Calculated properties

compound, system, theory, remark, ¹⁷O C_Q [MHz], electric-field-gradient (EFG) asymmetry η
amorphous InGaZnO4 of low density (5.24 g/cm³), "O atom (bonded to 1 Ga and 2 Zn; to 1 In, 1 Ga and 1 Zn without the defect; 3.14 Å from the defect) at interstitial H (charge -1; as a hydroxyl; nearest metals Zn at 2.4 Å, Zn at 2.5 Å, Zn at 2.6 Å, In at 3.1 Å and Ga at 3.3 Å)", r2SCAN, "such values missed their lab check; a learned potential made the glass; metals trap two of the electrons, and in HSE06 such forms are almost never as stable as charge +1; includes a lasting rearrangement of the glass", 5.52, 0.40